Relaxed structures from a DFT study of the reaction O-H* + WF6 → O-WF5* + HF (first ligand exchange) on GaN(0001), with OH on three in four of the top Ga atoms and H2O on the rest

They can include metastable forms and reference structures, such as a clean host or a free molecule. Learned potentials proposed many of the starting structures, and made any amorphous part.

A slab (F6Ga48H24N48O12W), relaxed in r2SCAN+rVV10 with the first 57 atoms held:
139
Lattice="11.0056 0 0 -5.5028 9.5311 0 0 0 27.5" pbc="T T F"
H 1.828 0.011 6
H -0.904 1.588 6.001
H 1.827 3.166 6.001
H 7.331 3.188 6
H 4.599 4.765 6.001
H 7.33 6.343 6
H 1.828 6.365 6.001
H -0.904 7.942 6.001
H 1.828 9.52 6.001
N 7.339 0.003 7.021
N 4.586 1.588 6.954
N 10.085 1.588 7.021
N 1.836 3.18 7.021
N 7.339 3.174 7.02
N -0.917 4.766 6.954
N 4.582 4.765 7.021
N -3.667 6.357 7.02
N 1.836 6.351 7.021
N -0.921 7.942 7.021
N 4.586 7.943 6.954
N -3.667 9.528 7.02
Ga 3.708 0.068 7.604
Ga 0.917 1.588 7.64
Ga 6.341 1.589 7.604
Ga 3.708 3.109 7.604
Ga -1.795 3.245 7.604
Ga 0.839 4.766 7.604
Ga 6.42 4.765 7.64
Ga -1.795 6.286 7.604
Ga 3.708 6.422 7.604
Ga 0.917 7.943 7.641
Ga 6.342 7.943 7.604
Ga 3.708 9.463 7.603
N 3.668 0 9.56
N 9.171 0 9.56
N 0.917 1.589 9.56
N 6.42 1.589 9.56
N -1.834 3.177 9.56
N 3.668 3.177 9.56
N 0.917 4.766 9.56
N 6.42 4.766 9.56
N -1.834 6.354 9.56
N 3.668 6.354 9.56
N -4.586 7.943 9.56
N 0.917 7.943 9.56
Ga 1.834 0 10.198
Ga 7.337 0 10.198
Ga -0.917 1.589 10.198
Ga 4.586 1.589 10.198
Ga 1.834 3.177 10.198
Ga 7.337 3.177 10.198
Ga -0.917 4.766 10.198
Ga 4.586 4.766 10.198
Ga -3.669 6.354 10.198
Ga 1.834 6.354 10.198
Ga -0.917 7.943 10.198
Ga 4.586 7.943 10.198
N -0.909 1.598 12.131
N 4.584 1.589 12.149
N 7.335 3.168 12.131
N -0.911 4.773 12.139
N 7.336 6.346 12.136
N 1.832 6.352 12.146
N 4.581 7.932 12.147
N -0.918 7.954 12.138
N -3.68 9.529 12.141
N 1.838 9.528 12.127
N 1.843 3.179 12.157
N 4.584 4.768 12.151
Ga 3.655 0.008 12.791
Ga 9.175 0.008 12.764
Ga 0.918 1.589 12.788
Ga 6.423 1.576 12.793
Ga -1.836 3.188 12.776
Ga 3.684 3.177 12.812
Ga 0.914 4.769 12.805
Ga 6.424 4.751 12.784
Ga 3.658 6.349 12.814
Ga -1.832 6.359 12.773
Ga 0.921 7.948 12.781
Ga 6.416 7.932 12.784
N 3.634 0.01 14.741
N 9.196 0.022 14.689
N 0.922 1.591 14.738
N 6.427 1.559 14.727
N -1.829 3.198 14.703
N 6.44 4.737 14.711
N -1.832 6.373 14.716
N 6.414 7.913 14.733
N 0.912 7.957 14.705
N 3.697 3.179 14.782
N 0.914 4.765 14.765
N 3.644 6.353 14.786
Ga -0.912 1.614 15.308
Ga 1.847 3.175 15.33
Ga 7.345 6.331 15.316
Ga -0.921 7.96 15.29
Ga 4.576 7.954 15.321
Ga 4.604 1.573 15.405
Ga 7.346 3.147 15.369
Ga -0.925 4.778 15.399
Ga 4.622 4.776 15.416
Ga 1.795 6.376 15.416
Ga -3.691 9.516 15.403
Ga 1.864 9.522 15.393
O 4.815 1.164 17.185
O 9.809 1.753 17.177
O 7.583 2.864 17.18
O 1.888 3.113 17.181
O 5.096 4.906 17.167
O -1.299 5.007 17.165
O 7.397 6.075 17.207
O 1.423 6.675 17.192
O -0.855 8.149 17.203
O 4.618 8.218 17.212
O -4.124 9.329 17.164
O 2.221 9.28 17.179
H 8.885 2.226 17.35
H 6.571 5.541 17.442
H -2.741 5.586 17.428
H 1.86 8.412 17.443
H 5.499 8.712 17.41
H 3.8 8.778 17.411
H -0.742 9.152 17.409
H -0.095 7.602 17.527
H 6.872 2.328 17.562
H 1.821 0.3 17.87
H 4.446 1.743 17.875
H -0.542 1.927 17.901
H -0.658 4.776 17.856
H 4.426 4.878 17.865
H 1.791 6.069 17.86
F 2.798 4.982 18.829
F 3.934 3.023 18.956
W 2.014 3.195 18.99
F 2.448 1.32 19.1
F 0.345 2.199 19.148
F 0.579 4.481 19.063
F 2.096 3.322 20.834

A slab (F6Ga48H24N48O12W), relaxed in r2SCAN+rVV10 with the first 57 atoms held:
139
Lattice="11.0056 0 0 -5.5028 9.5311 0 0 0 27.5" pbc="T T F"
H 1.828 0.011 6
H -0.904 1.588 6.001
H 1.827 3.166 6.001
H 7.331 3.188 6
H 4.599 4.765 6.001
H 7.33 6.343 6
H 1.828 6.365 6.001
H -0.904 7.942 6.001
H 1.828 9.52 6.001
N 7.339 0.003 7.021
N 4.586 1.588 6.954
N 10.085 1.588 7.021
N 1.836 3.18 7.021
N 7.339 3.174 7.02
N -0.917 4.766 6.954
N 4.582 4.765 7.021
N -3.667 6.357 7.02
N 1.836 6.351 7.021
N -0.921 7.942 7.021
N 4.586 7.943 6.954
N -3.667 9.528 7.02
Ga 3.708 0.068 7.604
Ga 0.917 1.588 7.64
Ga 6.341 1.589 7.604
Ga 3.708 3.109 7.604
Ga -1.795 3.245 7.604
Ga 0.839 4.766 7.604
Ga 6.42 4.765 7.64
Ga -1.795 6.286 7.604
Ga 3.708 6.422 7.604
Ga 0.917 7.943 7.641
Ga 6.342 7.943 7.604
Ga 3.708 9.463 7.603
N 3.668 0 9.56
N 9.171 0 9.56
N 0.917 1.589 9.56
N 6.42 1.589 9.56
N -1.834 3.177 9.56
N 3.668 3.177 9.56
N 0.917 4.766 9.56
N 6.42 4.766 9.56
N -1.834 6.354 9.56
N 3.668 6.354 9.56
N -4.586 7.943 9.56
N 0.917 7.943 9.56
Ga 1.834 0 10.198
Ga 7.337 0 10.198
Ga -0.917 1.589 10.198
Ga 4.586 1.589 10.198
Ga 1.834 3.177 10.198
Ga 7.337 3.177 10.198
Ga -0.917 4.766 10.198
Ga 4.586 4.766 10.198
Ga -3.669 6.354 10.198
Ga 1.834 6.354 10.198
Ga -0.917 7.943 10.198
Ga 4.586 7.943 10.198
N -0.91 1.598 12.132
N 7.337 3.168 12.133
N -0.912 4.775 12.139
N 4.586 4.769 12.149
N 7.338 6.347 12.137
N 1.831 6.352 12.144
N 4.581 7.934 12.146
N -0.918 7.954 12.136
N -3.68 9.528 12.142
N 1.836 9.526 12.129
N 4.584 1.588 12.153
N 1.841 3.178 12.155
Ga 3.654 0 12.793
Ga 9.173 0.007 12.765
Ga 0.918 1.588 12.788
Ga 6.427 1.575 12.79
Ga -1.833 3.19 12.777
Ga 3.681 3.181 12.801
Ga 0.913 4.77 12.804
Ga 6.426 4.753 12.782
Ga -1.828 6.364 12.782
Ga 3.657 6.35 12.809
Ga 0.916 7.945 12.79
Ga 6.416 7.931 12.784
N 3.631 0.01 14.742
N 9.191 0.022 14.693
N 0.922 1.589 14.736
N 6.427 1.559 14.736
N -1.826 3.199 14.706
N 6.443 4.738 14.709
N -1.827 6.378 14.719
N 0.911 7.949 14.708
N 6.412 7.91 14.734
N 3.694 3.184 14.777
N 0.916 4.761 14.763
N 3.65 6.349 14.774
Ga -0.911 1.612 15.307
Ga 4.596 1.573 15.327
Ga 1.843 3.175 15.328
Ga -3.652 6.332 15.315
Ga 4.573 7.949 15.317
Ga 7.352 3.153 15.368
Ga -0.921 4.786 15.4
Ga 4.627 4.783 15.407
Ga 1.801 6.373 15.419
Ga -0.913 7.958 15.37
Ga -3.695 9.51 15.407
Ga 1.859 9.505 15.395
O 4.776 1.256 17.206
O 9.81 1.748 17.179
O 7.599 2.898 17.182
O 1.906 3.1 17.187
O 5.098 4.87 17.163
O -1.287 4.997 17.171
O 7.397 6.067 17.209
O 1.491 6.644 17.192
O 4.567 8.199 17.212
O -0.957 8.307 17.179
O 2.182 9.292 17.19
O -4.195 9.359 17.153
H 4.688 0.228 17.396
H 8.903 2.243 17.354
H 6.579 5.523 17.44
H -2.74 5.586 17.434
H 3.736 8.748 17.402
H 5.432 8.708 17.417
H 1.782 8.439 17.455
H 6.898 2.379 17.595
H -0.392 7.69 17.666
H 1.889 6.045 17.843
H 1.793 0.258 17.877
H 4.409 1.832 17.927
H -0.535 1.903 17.899
H -0.622 4.808 17.851
H 4.422 4.879 17.857
F 3.972 2.96 18.921
F 2.839 4.928 18.873
W 2.026 3.16 18.995
F 2.464 1.281 19.084
F 0.609 4.448 19.102
F 0.363 2.17 19.16
F 2.17 3.246 20.838

A slab (F6Ga48H24N48O12W), relaxed in r2SCAN+rVV10 with the first 57 atoms held:
139
Lattice="11.0056 0 0 -5.5028 9.5311 0 0 0 27.5" pbc="T T F"
H 1.828 0.011 6
H -0.904 1.588 6.001
H 1.827 3.166 6.001
H 7.331 3.188 6
H 4.599 4.765 6.001
H 7.33 6.343 6
H 1.828 6.365 6.001
H -0.904 7.942 6.001
H 1.828 9.52 6.001
N 7.339 0.003 7.021
N 4.586 1.588 6.954
N 10.085 1.588 7.021
N 1.836 3.18 7.021
N 7.339 3.174 7.02
N -0.917 4.766 6.954
N 4.582 4.765 7.021
N -3.667 6.357 7.02
N 1.836 6.351 7.021
N -0.921 7.942 7.021
N 4.586 7.943 6.954
N -3.667 9.528 7.02
Ga 3.708 0.068 7.604
Ga 0.917 1.588 7.64
Ga 6.341 1.589 7.604
Ga 3.708 3.109 7.604
Ga -1.795 3.245 7.604
Ga 0.839 4.766 7.604
Ga 6.42 4.765 7.64
Ga -1.795 6.286 7.604
Ga 3.708 6.422 7.604
Ga 0.917 7.943 7.641
Ga 6.342 7.943 7.604
Ga 3.708 9.463 7.603
N 3.668 0 9.56
N 9.171 0 9.56
N 0.917 1.589 9.56
N 6.42 1.589 9.56
N -1.834 3.177 9.56
N 3.668 3.177 9.56
N 0.917 4.766 9.56
N 6.42 4.766 9.56
N -1.834 6.354 9.56
N 3.668 6.354 9.56
N -4.586 7.943 9.56
N 0.917 7.943 9.56
Ga 1.834 0 10.198
Ga 7.337 0 10.198
Ga -0.917 1.589 10.198
Ga 4.586 1.589 10.198
Ga 1.834 3.177 10.198
Ga 7.337 3.177 10.198
Ga -0.917 4.766 10.198
Ga 4.586 4.766 10.198
Ga -3.669 6.354 10.198
Ga 1.834 6.354 10.198
Ga -0.917 7.943 10.198
Ga 4.586 7.943 10.198
N -0.909 1.597 12.126
N 1.835 3.176 12.144
N 7.336 3.166 12.135
N -0.916 4.774 12.135
N 4.58 4.764 12.145
N 7.33 6.34 12.128
N 1.828 6.359 12.142
N 4.589 7.949 12.131
N -3.661 9.527 12.139
N 1.827 9.527 12.147
N 4.587 1.591 12.169
N -0.913 7.947 12.155
Ga 3.666 0 12.808
Ga 9.176 0.014 12.765
Ga 0.919 1.581 12.784
Ga 6.43 1.586 12.817
Ga -1.832 3.185 12.775
Ga 3.662 3.18 12.8
Ga 0.912 4.767 12.79
Ga 6.422 4.751 12.784
Ga -1.848 6.351 12.782
Ga 3.666 6.367 12.769
Ga -4.58 7.933 12.776
Ga 0.922 7.941 12.817
N 9.191 0.026 14.687
N 0.93 1.572 14.709
N -1.83 3.192 14.698
N 6.414 4.729 14.71
N 0.911 4.76 14.734
N -1.868 6.353 14.717
N 3.672 6.385 14.707
N 6.429 7.923 14.705
N 3.67 0 14.785
N 6.437 1.579 14.784
N 3.656 3.19 14.786
N 0.924 7.932 14.782
Ga -0.909 1.608 15.347
Ga 4.596 4.796 15.303
Ga -0.927 7.917 15.326
Ga 4.601 7.972 15.288
Ga 4.6 1.593 15.366
Ga 1.807 3.163 15.35
Ga 7.367 3.176 15.411
Ga -0.931 4.767 15.359
Ga 1.852 6.331 15.404
Ga 7.306 6.338 15.397
Ga -3.684 9.511 15.403
Ga 1.881 9.522 15.413
O 4.598 1.638 17.215
O -0.711 1.87 17.159
O 1.476 3.065 17.225
O 7.728 3.414 17.194
O -0.869 5.084 17.187
O 4.594 5.067 17.194
O 2.199 6.082 17.188
O 6.952 6.181 17.195
O -1.059 7.597 17.191
O 4.663 8.204 17.186
O -4.088 9.402 17.169
O 2.389 9.448 17.157
H 0.556 2.569 17.36
H 3.729 5.527 17.438
H 5.417 5.621 17.412
H -1.017 6.586 17.386
H 3.84 8.744 17.421
H 5.537 8.705 17.396
H 9.47 2.215 17.538
H 7.334 5.335 17.492
H -1.53 4.542 17.641
H 1.498 5.606 17.653
H 7.214 2.897 17.84
H -3.393 9.357 17.847
H 1.707 9.432 17.848
H 2.113 2.741 17.914
H -0.638 8.172 17.889
F 0.133 9.23 18.7
F 3.385 0.026 18.989
W 4.683 1.455 19.025
F 6.587 1.751 18.981
F 2.916 2.261 19.167
F 4.937 3.264 19.43
F 4.817 1.043 20.825

A slab (F6Ga48H24N48O12W), relaxed in r2SCAN+rVV10 with the first 57 atoms held:
139
Lattice="11.0056 0 0 -5.5028 9.5311 0 0 0 27.5" pbc="T T F"
H 1.828 0.011 6
H -0.904 1.588 6.001
H 1.827 3.166 6.001
H 7.331 3.188 6
H 4.599 4.765 6.001
H 7.33 6.343 6
H 1.828 6.365 6.001
H -0.904 7.942 6.001
H 1.828 9.52 6.001
N 7.339 0.003 7.021
N 4.586 1.588 6.954
N 10.085 1.588 7.021
N 1.836 3.18 7.021
N 7.339 3.174 7.02
N -0.917 4.766 6.954
N 4.582 4.765 7.021
N -3.667 6.357 7.02
N 1.836 6.351 7.021
N -0.921 7.942 7.021
N 4.586 7.942 6.954
N -3.667 9.528 7.02
Ga 3.708 0.068 7.604
Ga 0.917 1.588 7.64
Ga 6.341 1.589 7.604
Ga 3.708 3.109 7.604
Ga -1.795 3.245 7.604
Ga 0.839 4.766 7.604
Ga 6.42 4.765 7.64
Ga -1.795 6.286 7.604
Ga 3.708 6.422 7.604
Ga 0.917 7.942 7.64
Ga 6.342 7.943 7.604
Ga 3.708 9.463 7.604
N 3.668 0 9.56
N 9.171 0 9.56
N 0.917 1.588 9.56
N 6.42 1.588 9.56
N -1.834 3.177 9.56
N 3.668 3.177 9.56
N 0.917 4.766 9.56
N 6.42 4.766 9.56
N -1.834 6.354 9.56
N 3.668 6.354 9.56
N -4.586 7.943 9.56
N 0.917 7.943 9.56
Ga 1.834 0 10.198
Ga 7.337 0 10.198
Ga -0.917 1.588 10.198
Ga 4.586 1.588 10.198
Ga 1.834 3.177 10.198
Ga 7.337 3.177 10.198
Ga -0.917 4.766 10.198
Ga 4.586 4.766 10.198
Ga -3.668 6.354 10.198
Ga 1.834 6.354 10.198
Ga -0.917 7.943 10.198
Ga 4.586 7.943 10.198
N -0.913 1.602 12.133
N 1.836 3.172 12.143
N 7.335 3.163 12.144
N -0.917 4.775 12.141
N 4.587 4.769 12.142
N 7.339 6.341 12.134
N 1.828 6.356 12.141
N -0.914 7.942 12.146
N 4.585 7.955 12.136
N -3.667 9.525 12.132
N 4.589 1.59 12.153
N 1.824 9.527 12.15
Ga 9.167 0.021 12.771
Ga 0.918 1.576 12.778
Ga 6.418 1.581 12.824
Ga -1.832 3.192 12.791
Ga 3.673 3.177 12.783
Ga 0.913 4.763 12.787
Ga 6.427 4.753 12.783
Ga -1.837 6.357 12.804
Ga 3.664 6.368 12.764
Ga -4.579 7.932 12.768
Ga 0.914 7.937 12.817
Ga -1.836 9.528 12.793
N 9.178 0.04 14.705
N 0.93 1.567 14.711
N -1.831 3.204 14.724
N 3.673 3.197 14.75
N 6.421 4.735 14.717
N 0.92 4.753 14.735
N -1.851 6.358 14.748
N 3.675 6.386 14.708
N 6.423 7.919 14.702
N -1.846 9.529 14.727
N 6.412 1.568 14.796
N 0.916 7.921 14.768
Ga 1.827 3.162 15.298
Ga 4.599 4.792 15.283
Ga 4.595 7.981 15.265
Ga -0.901 1.624 15.361
Ga 4.562 1.577 15.393
Ga 7.357 3.163 15.399
Ga -0.919 4.779 15.408
Ga 1.847 6.335 15.388
Ga 7.321 6.336 15.383
Ga -0.935 7.945 15.4
Ga -3.674 9.508 15.375
Ga 1.856 9.505 15.403
O 4.233 1.66 17.212
O -0.668 1.834 17.17
O 1.922 2.87 17.216
O 7.623 3.268 17.216
O -0.723 5.099 17.206
O 4.596 5.069 17.199
O 2.188 6.102 17.187
O 6.972 6.24 17.201
O -1.014 8.17 17.218
O 4.65 8.224 17.185
O -3.975 9.383 17.197
O 2.233 9.359 17.202
H 2.763 2.318 17.397
H 3.721 5.53 17.418
H 5.409 5.636 17.398
H 3.822 8.737 17.428
H 5.5 8.739 17.39
H 9.498 2.146 17.543
H 1.113 2.371 17.489
H 7.437 5.462 17.549
H 4.283 0.767 17.589
H 1.439 5.652 17.606
H -0.973 7.303 17.646
H -3.339 8.758 17.576
H 6.933 2.827 17.725
H 1.554 8.854 17.665
H -1.125 4.415 17.751
F 9.938 0.245 19.7
F 1.073 1.765 19.778
F -1.295 2.852 19.818
W -0.431 1.56 20.812
F 0.434 0.288 21.815
F 9.081 1.383 21.869
F 0.186 2.864 21.953

A slab (Ga48H24N48O12), relaxed in r2SCAN+rVV10 with the first 57 atoms held:
132
Lattice="11.0056 0 0 -5.5028 9.5311 0 0 0 27.5" pbc="T T F"
H 1.828 0.011 6
H -0.904 1.588 6.001
H 1.827 3.166 6.001
H 7.331 3.188 6
H 4.599 4.765 6.001
H 7.33 6.343 6
H 1.828 6.365 6.001
H -0.904 7.942 6.001
H 1.828 9.52 6.001
N 7.339 0.003 7.021
N 4.586 1.588 6.954
N 10.085 1.588 7.021
N 1.836 3.18 7.021
N 7.339 3.174 7.02
N -0.917 4.766 6.954
N 4.582 4.765 7.021
N -3.667 6.357 7.02
N 1.836 6.351 7.021
N -0.921 7.942 7.021
N 4.586 7.942 6.954
N -3.667 9.528 7.02
Ga 3.708 0.068 7.604
Ga 0.917 1.588 7.64
Ga 6.341 1.589 7.604
Ga 3.708 3.109 7.604
Ga -1.795 3.245 7.604
Ga 0.839 4.766 7.604
Ga 6.42 4.765 7.64
Ga -1.795 6.286 7.604
Ga 3.708 6.422 7.604
Ga 0.917 7.942 7.64
Ga 6.342 7.943 7.604
Ga 3.708 9.463 7.604
N 3.668 0 9.56
N 9.171 0 9.56
N 0.917 1.588 9.56
N 6.42 1.588 9.56
N -1.834 3.177 9.56
N 3.668 3.177 9.56
N 0.917 4.766 9.56
N 6.42 4.766 9.56
N -1.834 6.354 9.56
N 3.668 6.354 9.56
N -4.586 7.943 9.56
N 0.917 7.943 9.56
Ga 1.834 0 10.198
Ga 7.337 0 10.198
Ga -0.917 1.588 10.198
Ga 4.586 1.588 10.198
Ga 1.834 3.177 10.198
Ga 7.337 3.177 10.198
Ga -0.917 4.766 10.198
Ga 4.586 4.766 10.198
Ga -3.668 6.354 10.198
Ga 1.834 6.354 10.198
Ga -0.917 7.943 10.198
Ga 4.586 7.943 10.198
N 1.842 0 12.136
N -0.91 1.595 12.134
N 4.588 1.6 12.143
N 1.831 3.174 12.145
N 7.343 3.172 12.141
N -0.914 4.771 12.142
N 4.589 4.766 12.147
N 1.833 6.347 12.148
N 7.323 6.347 12.136
N -0.914 7.942 12.146
N 4.585 7.951 12.135
N 1.821 9.52 12.139
Ga 3.677 0.013 12.782
Ga 9.163 0.014 12.765
Ga 0.922 1.581 12.794
Ga 6.422 1.586 12.797
Ga -1.826 3.183 12.793
Ga 3.662 3.18 12.798
Ga 0.914 4.757 12.812
Ga 6.426 4.751 12.796
Ga -1.851 6.351 12.773
Ga 3.671 6.363 12.775
Ga -4.585 7.947 12.777
Ga 0.92 7.928 12.802
N 3.692 0.019 14.728
N 9.154 0.025 14.691
N 0.93 1.562 14.726
N 6.43 1.575 14.733
N -1.811 3.189 14.732
N 3.662 3.195 14.75
N 6.43 4.732 14.743
N -1.88 6.36 14.71
N 3.685 6.381 14.724
N -4.593 7.955 14.72
N 0.909 4.749 14.764
N 0.913 7.905 14.768
Ga 4.596 4.771 15.306
Ga -0.936 7.937 15.274
Ga 4.583 7.986 15.292
Ga -0.904 1.598 15.353
Ga 4.608 1.614 15.408
Ga 1.832 3.149 15.418
Ga 7.367 3.143 15.408
Ga -0.934 4.783 15.383
Ga 1.856 6.316 15.404
Ga 7.295 6.345 15.377
Ga -3.647 9.526 15.369
Ga 1.832 9.526 15.37
O -0.728 1.453 17.189
O 4.82 1.671 17.212
O 1.956 2.882 17.223
O 7.694 3.094 17.201
O 4.645 5.04 17.217
O -0.98 5.141 17.203
O 2.227 6.109 17.2
O 6.893 6.34 17.185
O -1.133 7.767 17.21
O 4.407 8.317 17.22
O -3.465 9.163 17.187
O 2.087 9.318 17.184
H 3.783 5.509 17.441
H 5.471 5.609 17.402
H -1.197 6.767 17.395
H -1.983 8.244 17.438
H 3.407 8.511 17.368
H 4.759 9.248 17.37
H -4.121 7.249 17.522
H 9.452 1.781 17.584
H 4.056 2.101 17.621
H 1.084 2.619 17.557
H -1.702 4.641 17.617
H 1.582 5.544 17.644
H 2.079 0.457 17.689
H 6.917 2.765 17.675
H 1.286 9.17 17.696

A slab (F5Ga48H23N48O12W), relaxed in r2SCAN+rVV10 with the first 57 atoms held:
137
Lattice="11.0056 0 0 -5.5028 9.5311 0 0 0 27.5" pbc="T T F"
H 1.828 0.011 6
H -0.904 1.588 6.001
H 1.827 3.166 6.001
H 7.331 3.188 6
H 4.599 4.765 6.001
H 7.33 6.343 6
H 1.828 6.365 6.001
H -0.904 7.942 6.001
H 1.828 9.52 6.001
N 7.339 0.003 7.021
N 4.586 1.588 6.954
N 10.085 1.588 7.021
N 1.836 3.18 7.021
N 7.339 3.174 7.02
N -0.917 4.766 6.954
N 4.582 4.765 7.021
N -3.667 6.357 7.02
N 1.836 6.351 7.021
N -0.921 7.942 7.021
N 4.586 7.943 6.954
N -3.667 9.528 7.02
Ga 3.708 0.068 7.604
Ga 0.917 1.588 7.64
Ga 6.341 1.589 7.604
Ga 3.708 3.109 7.604
Ga -1.795 3.245 7.604
Ga 0.839 4.766 7.604
Ga 6.42 4.765 7.64
Ga -1.795 6.286 7.604
Ga 3.708 6.422 7.604
Ga 0.917 7.943 7.641
Ga 6.342 7.943 7.604
Ga 3.708 9.463 7.603
N 3.668 0 9.56
N 9.171 0 9.56
N 0.917 1.589 9.56
N 6.42 1.589 9.56
N -1.834 3.177 9.56
N 3.668 3.177 9.56
N 0.917 4.766 9.56
N 6.42 4.766 9.56
N -1.834 6.354 9.56
N 3.668 6.354 9.56
N -4.586 7.943 9.56
N 0.917 7.943 9.56
Ga 1.834 0 10.198
Ga 7.337 0 10.198
Ga -0.917 1.589 10.198
Ga 4.586 1.589 10.198
Ga 1.834 3.177 10.198
Ga 7.337 3.177 10.198
Ga -0.917 4.766 10.198
Ga 4.586 4.766 10.198
Ga -3.669 6.354 10.198
Ga 1.834 6.354 10.198
Ga -0.917 7.943 10.198
Ga 4.586 7.943 10.198
N 7.335 0.002 12.146
N -0.916 1.598 12.133
N 4.586 1.586 12.141
N 1.836 3.167 12.128
N -0.923 4.777 12.141
N 4.597 4.768 12.139
N 1.835 6.355 12.131
N -0.918 7.942 12.143
N 4.587 7.955 12.143
N -3.67 9.515 12.137
N 7.333 3.176 12.152
N 7.336 6.345 12.16
Ga 3.665 0 12.797
Ga 9.175 0.017 12.789
Ga 0.918 1.572 12.772
Ga 6.412 1.589 12.803
Ga -1.831 3.186 12.794
Ga 3.674 3.178 12.771
Ga 0.915 4.757 12.755
Ga 6.42 4.756 12.821
Ga -1.833 6.362 12.813
Ga 3.675 6.36 12.767
Ga 0.914 7.941 12.777
Ga 6.415 7.935 12.807
N 9.176 0.042 14.736
N 0.928 1.565 14.693
N -1.821 3.2 14.726
N 3.671 3.187 14.705
N 0.93 4.751 14.687
N 3.67 6.367 14.698
N 0.924 7.932 14.719
N -1.84 9.53 14.728
N 6.402 1.579 14.765
N 6.412 4.745 14.79
N -1.832 6.372 14.783
N 6.4 7.92 14.768
Ga 7.343 0.001 15.313
Ga 1.837 3.158 15.265
Ga 1.843 6.343 15.275
Ga -0.888 1.623 15.385
Ga 4.554 1.591 15.388
Ga 7.365 3.152 15.416
Ga -0.895 4.765 15.385
Ga 4.558 4.776 15.372
Ga 7.333 6.342 15.366
Ga -0.905 7.97 15.409
Ga 4.557 7.96 15.373
Ga -3.666 9.52 15.403
O -0.406 4.936 17.141
O -0.511 1.783 17.178
O 4.337 1.896 17.195
O 1.825 2.95 17.192
O 7.762 3.016 17.183
O 4.211 5.018 17.169
O 1.839 6.117 17.19
O 4.179 8.142 17.162
O -0.515 8.291 17.176
O 1.904 9.278 17.221
O -3.529 9.451 17.208
O 7.386 6.209 17.267
H 2.616 2.388 17.42
H 0.951 2.471 17.398
H 0.981 5.595 17.392
H 2.672 5.591 17.403
H 2.765 8.753 17.405
H 1.078 8.773 17.471
H 9.721 2.137 17.642
H -4.395 9.445 17.639
H 4.41 1.063 17.68
H 4.485 4.281 17.728
H 4.468 7.423 17.736
H 7.021 2.827 17.767
H -1.062 4.794 17.834
H -1.23 8.154 17.811
F 6.231 4.641 19.121
W 7.358 6.122 19.056
F -2.207 4.938 19.209
F 5.902 7.276 19.167
F -2.421 7.519 19.221
F 7.299 6.131 20.928

A slab (F5Ga48H23N48O12W), relaxed in r2SCAN+rVV10 with the first 57 atoms held:
137
Lattice="11.0056 0 0 -5.5028 9.5311 0 0 0 27.5" pbc="T T F"
H 1.828 0.011 6
H -0.904 1.588 6.001
H 1.827 3.166 6.001
H 7.331 3.188 6
H 4.599 4.765 6.001
H 7.33 6.343 6
H 1.828 6.365 6.001
H -0.904 7.942 6.001
H 1.828 9.52 6.001
N 7.339 0.003 7.021
N 4.586 1.588 6.954
N 10.085 1.588 7.021
N 1.836 3.18 7.021
N 7.339 3.174 7.02
N -0.917 4.766 6.954
N 4.582 4.765 7.021
N -3.667 6.357 7.02
N 1.836 6.351 7.021
N -0.921 7.942 7.021
N 4.586 7.943 6.954
N -3.667 9.528 7.02
Ga 3.708 0.068 7.604
Ga 0.917 1.588 7.64
Ga 6.341 1.589 7.604
Ga 3.708 3.109 7.604
Ga -1.795 3.245 7.604
Ga 0.839 4.766 7.604
Ga 6.42 4.765 7.64
Ga -1.795 6.286 7.604
Ga 3.708 6.422 7.604
Ga 0.917 7.943 7.641
Ga 6.342 7.943 7.604
Ga 3.708 9.463 7.603
N 3.668 0 9.56
N 9.171 0 9.56
N 0.917 1.589 9.56
N 6.42 1.589 9.56
N -1.834 3.177 9.56
N 3.668 3.177 9.56
N 0.917 4.766 9.56
N 6.42 4.766 9.56
N -1.834 6.354 9.56
N 3.668 6.354 9.56
N -4.586 7.943 9.56
N 0.917 7.943 9.56
Ga 1.834 0 10.198
Ga 7.337 0 10.198
Ga -0.917 1.589 10.198
Ga 4.586 1.589 10.198
Ga 1.834 3.177 10.198
Ga 7.337 3.177 10.198
Ga -0.917 4.766 10.198
Ga 4.586 4.766 10.198
Ga -3.669 6.354 10.198
Ga 1.834 6.354 10.198
Ga -0.917 7.943 10.198
Ga 4.586 7.943 10.198
N -0.913 1.606 12.14
N 4.59 1.591 12.148
N 1.835 3.174 12.137
N 4.592 4.771 12.142
N 7.337 6.341 12.138
N 1.828 6.353 12.138
N -0.913 7.937 12.143
N 4.582 7.956 12.13
N -3.663 9.526 12.124
N 1.824 9.526 12.148
N 7.34 3.165 12.157
N -0.924 4.771 12.152
Ga 9.169 0.02 12.77
Ga 0.925 1.574 12.775
Ga 6.416 1.579 12.815
Ga -1.83 3.188 12.817
Ga 3.669 3.179 12.777
Ga 0.911 4.762 12.787
Ga 6.427 4.757 12.792
Ga -1.84 6.359 12.814
Ga 3.663 6.369 12.761
Ga -4.583 7.939 12.762
Ga 0.913 7.933 12.81
Ga -1.832 9.527 12.786
N 9.178 0.036 14.703
N 0.944 1.562 14.699
N 3.669 3.198 14.729
N 6.421 4.736 14.743
N 0.916 4.751 14.727
N 3.674 6.388 14.701
N 6.415 7.935 14.685
N -1.829 9.529 14.711
N 6.412 1.565 14.792
N -1.833 3.195 14.789
N -1.86 6.365 14.762
N 0.919 7.916 14.758
Ga 1.828 3.163 15.303
Ga 4.583 4.789 15.287
Ga 4.6 7.975 15.266
Ga -0.88 1.599 15.371
Ga 4.555 1.584 15.384
Ga 7.335 3.157 15.373
Ga -0.907 4.797 15.432
Ga 1.846 6.332 15.386
Ga 7.308 6.355 15.391
Ga -0.926 7.952 15.405
Ga -3.652 9.502 15.376
Ga 1.854 9.497 15.383
O -0.421 1.643 17.14
O 4.203 1.77 17.175
O 1.878 2.887 17.208
O 4.508 5.039 17.177
O -0.555 5.114 17.193
O 2.178 6.109 17.182
O 6.908 6.204 17.178
O 4.547 8.21 17.201
O -0.932 8.251 17.217
O -3.747 9.181 17.181
O 2.284 9.382 17.175
O 7.319 3.112 17.274
H 1.053 2.346 17.42
H 2.73 2.369 17.406
H 3.625 5.51 17.393
H 3.655 8.699 17.38
H 5.318 5.557 17.452
H 5.302 8.768 17.492
H -2.852 9.016 17.52
H 1.425 5.655 17.594
H -3.955 7.06 17.608
H 4.499 1.028 17.717
H -0.758 7.42 17.68
H 1.568 9.084 17.748
H 9.891 1.731 17.808
H -1.254 4.918 17.829
F 6.229 1.516 19.131
F 8.801 1.884 19.143
W 7.308 3.027 19.07
F -2.495 4.456 19.206
F 5.874 4.154 19.304
F 7.379 2.945 20.939
